crystal & space group & case & method & result \\
\hline
PtSnS$_{4}$ & Imma & - & DFT-PBEsol & mean electron effective mass 0.43 m_e \\
Zn$_{3}$HgS$_{2}$Se$_{2}$ & Pm & +3% [100] uniaxial strain, lateral dimensions fixed & DFT-HSE06 & calculated band gap 1.65 eV \\